Mo3Te4 in R-3, r2SCAN structure | r2SCAN meta-GGA | ρ₀λ product along a (constant mean free path approximation) 88.7 ×10⁻¹⁶ Ω m² | resistivity–mean free path product for transport along c, constant-λ approximation 170 ×10⁻¹⁶ Ω m² | constant-mean-free-path ρλ (harmonic mean over the three principal axes) 106 ×10⁻¹⁶ Ω m²
gas-phase reaction SiCl3OCH(CH2N(CH3)2)(CH3) → CH3N(CH3)CH2C(CH3)O + SiHCl3 | PBE0-D3(BJ) (remark: not checked against measurements) | heat of reaction, ΔH, at 298 K 176.1 kJ/mol | entropy change on reaction at a temperature of 298 K and a pressure of 1 bar 196 J/(mol K)
Pt6 cluster on Ir(111), lowest heaped or upright form | r2SCAN+rVV10 | shortest intracluster Pt–Pt distance 2.55 Å | d_min(Ir_surf) 2.53 Å | cluster charge by Bader (QTAIM) partitioning -0.60 e | μ_spin(cluster), Hirshfeld 0.0 Bohr magnetons | adhesion energy from a single-point free-cluster reference at the supported geometry (positive if bound) 15.03 eV
Mo-for-Ni substitution at the (110) twin boundary of MnP-structure NiSi, 1.47 solute atoms per nm² | r2SCAN meta-GGA (remark: not checked against measurements) | segregation energy from the same sort of site in bulk NiSi (negative if bound) at the most stable site -0.42 eV
amorphous indium gallium oxide with an atomic In:Ga ratio of 1:2, O atom (bonded to 1 In and 2 Ga; 3.87 Å from the defect) at an O vacancy (charge +2; the missing O was bonded to 4 Ga; nearest metals Ga at 2.1 Å, Ga at 2.1 Å, Ga at 2.1 Å, Ga at 2.2 Å and Ga at 3.3 Å) | LAK on r2SCAN geometries (remark: such values missed their lab check; a learned potential made the glass) | ¹⁷O QCC (C_Q) 5.00 MHz
the reaction Ta(N(CH3)2)* → Ta(CH3NCH2)* + H* on Si-terminated TaSi2(10-12) | r2SCAN+rVV10//rev-vdW-DF2 (remark: this method puts whole depositions too far uphill) | ΔrE for separately adsorbed species 0.09 eV
α-In2Se3-like monolayer Ga2S3, at -1% biaxial strain, in a form with sixfold metals and the middle anion moved along a lattice vector, on the polar form's lattice | DFT (PBEsol) (remark: not checked against measurements) | ΔE relative to the polar phase 117.88 meV per 5-atom cell
dissociation of adsorbed CHOH into adsorbed HCO and H on the N/Ti-terminated TiN(100) surface | optB88-vdW//rev-vdW-DF2 (remark: the same calculation in rev-vdW-DF2 missed its lab check) | activation energy from the adsorbed reactant 0.55 eV
structural model 2 of the Si(001)/SiO2 interface, Si dangling bond (backed by three Si, a model of the Pb1 centre) near the interface, 1.1 Å into the Si from interface 2, total charge 0, reaction: Si-H → H in one of that atom's back bonds | HSE06 hybrid DFT (remark: one path at one site in one model; the bonds that change differ from those named; an end point may not be fully relaxed; this method missed its lab check) | EFS − EIS 1.46 eV
exchange equilibrium [SiO2(OH)2]^2- + C6H6O <=> [SiO2(C6H5O)(OH)]^2- + H2O in aqueous medium, ligand, in any protonation state: phenolate | r2SCAN-D4/SMD//B3LYP-D4 with 12 explicit outer waters (remark: not checked against measurements, and ωB97M-V/SMD's mean absolute error on binding constants is 1.8 log units) | log K at 25 °C -3.1
monoclinic HfO2(-111) hydroxylated to 2.3 bridged and 2.3 terminal OH groups/nm², I atom (bonded to Hf, and to Hf of the surface; one of 3 alike) of intact adsorbed HfI4, coverage 0.76 per nm² | HSE06 ΔSCF on r2SCAN+rVV10 geometries (remark: not checked against measurements; at best metastable, as a reacted form is lower; a bond of the surface opens) | I 3d5/2 core-level shift (CLS) from the line of I bound to Hf in gas-phase HfI4 -1.57 eV
bare copper(111), reaction MoCl5 → MoCl4* + Cl* at a full inhibitor layer of 3-hexyne (bound by hexyne → C6H9* + ½ H2; 2.7 per nm²), 1.48 nm² cell, gas at 10 Pa | transition-state theory on r2SCAN+rVV10 (remark: not checked against measurements; from a constrained structure, not a true saddle; the inhibitors move aside, over an unknown barrier; the product can fall back, so it assumes a further step that takes 1 s; with estimated vibrations) | log10 of the net rate per site in s⁻¹ at 250 °C, ignoring competing reactions 1.5 | log10 of the net rate per site in s⁻¹ at 400 °C, ignoring competing reactions 1.2 | log10 of the net rate per site in s⁻¹ at 550 °C, ignoring competing reactions -0.4
(100)-oriented δ-ZnCl2 surface, reaction Zn* + 2 Cl* + 2 THF(g) → Zn vacancy + ZnCl2(THF)2(g) at a top Zn atom (originally bonded to 4 Cl), 1.82 nm² cell | RPBE//r2SCAN+rVV10 (remark: not checked against measurements) | net reaction energy per atom removed 0.64 eV
(-111) surface of monoclinic ZrO2, bare at first, after ligand exchange of 5.3 O per nm² at a ratio of 2 Cl per O, 1.33 nm² cell | r2SCAN+rVV10 (remark: a rebuilt layer, which a real surface needn't reach) | Bader charge state (average net charge) of newly added Cl attached to 2 Zr -0.64 e | mean bonded Cl-Zr interatomic distance, added Cl attached to 2 Zr 2.585 Å
aluminum substituting for gallium near the interface of amorphous SiO2 on amorphous InGaZnO4, 2.6 Å into the amorphous InGaZnO4 from interface 1 | TASK (remark: one site in one model; shallow levels aren't counted) | charge state stable throughout the band gap of amorphous InGaZnO4 0.00 e
titanium disilicide in Fddd, orthorhombic, Ga diffusion via vacancies, on Si's site, paired with a vacancy of Si, axes a < b < c, rich limits set by the pure elements or spontaneous vacancies, ignoring other compounds | PBEsol on r2SCAN geometries (remark: the same calculation in r2SCAN missed its lab check; diffusion in real samples may be far faster) | Ti-rich activation energy for diffusion via equilibrium vacancies 2.52 eV | Si-rich activation energy for diffusion via equilibrium vacancies 3.52 eV
reaction 2 AlH3(N(CH3)3)(g) + Rh(CH2CHCH2)(CO)2(g) → RhAl(s) + AlH2(CH2CHCH2)(g) + 2 N(CH3)3(g) + 2 CO(g) + 2 H2(g) | ωB97M-V with measured sublimation enthalpies and rev-vdW-DF2's formation energy of the solid (remark: this method missed its lab check) | reaction enthalpy at 298 K -1.10 eV
gas-phase protolysis Rh(C2H4)2Cp + HCOOH → Rh(C2H4)2(HCOO) + CpH | transition-state theory with Eckart tunneling on ωB97M-V//ωB97X-D3(BJ) (remark: this method missed its lab check on rates; part of the path wasn't followed, so the barrier may be higher) | log10 k at 100 °C (high-pressure limit, k in cm³ molecule⁻¹ s⁻¹) -30.9 | log10 k at 200 °C (high-pressure limit, k in cm³ molecule⁻¹ s⁻¹) -27.7 | log10 k at 300 °C (high-pressure limit, k in cm³ molecule⁻¹ s⁻¹) -25.5 | log10 k at 400 °C (high-pressure limit, k in cm³ molecule⁻¹ s⁻¹) -24.0
melt-quenched amorphous InGaZnO4 (quench rate 270 K/ps), Zn atom (neighbours O at 1.91, 1.97, 1.97 and 2.11 Å; nearest metal Ga at 2.79 Å), defect-free, quenched sample 5 | HSE06 ΔSCF on r2SCAN geometries (remark: not checked against measurements; a learned potential made the glass) | Zn 2p BE shift vs. mean Zn BE of the defect-free film -0.09 eV
CaF2-type nickel disilicide, Mo replacing Ni (Mo_Ni) | r2SCAN meta-GGA (remark: not checked against measurements) | trace of the relaxation volume tensor 7.9 Å^3 | formation energy sensitivity to equibiaxial tensile strain in the (001) plane, ∂E_form/∂ε -49 meV/% | slope of defect formation energy vs. axial tensile strain, uniaxial stress in the [100] direction -14 meV/%
gaseous GaCl3(C2H4), name: trichloro(ethylene)gallium | B2GP-PLYP-D3(BJ)//ωB97X-D3(BJ) (remark: not checked against measurements) | VIE 11.15 eV | adiabatic electron affinity 2.04 eV | vertical photodetachment energy of the anion 3.35 eV
the gas-phase dissociative electron attachment e⁻ + CH2FCH=CH2 → CH2FCHCH⁻ + H, parent molecule: 3-fluoropropene | r2SCAN-D4//ωB97X-D3(BJ) (remark: not checked against measurements) | thermochemical threshold Eth(0 K) 3.52 eV
reaction TiCl3(OH)(g) + e⁻ → TiCl2(OH)⁺(g) + Cl(g) + 2e⁻ | B2GP-PLYP-D3(BJ)//ωB97X-D3(BJ) (remark: not checked against measurements) | thermochemical threshold Eth(0 K) 12.38 eV
Si–N bond cleavage by HF together with H3O⁺ in the silicon nitride cluster model SiF3-NHSiH3 in aqueous solution, 3 further explicit waters, etchant at 1 mol/L, its parts already together, associative path | LC-ωPBE-D3(BJ)/SMD//B3LYP-D4 (remark: this method missed its lab check; rough, as its top isn't a saddle; ωB97M-V's Si-N barriers are far below those from measured etch rates) | ΔG‡(25 °C, largest rise from reactants or any earlier minimum, incl. off-path) 64.4 kJ/mol | log10 of the pseudo-first-order Eyring rate constant per bond in s⁻¹ at 25 °C and 1 mol/L preassociated etchant 1.5